First-principles data

[r2SCAN] intermetallic CoNiAu2Sn8 (space group Cmmm): crystal density = 9.018 g/cm³, avg. NN distance rNN = 2.739 Å
[r2SCAN] Pt3ZnPbSb (space group P1): crystal density = 13.74 g/cm³, avg. NN distance rNN = 2.651 Å, cell length a = 7.177 Å, lattice constant b = 8.885 Å, c = 8.889 Å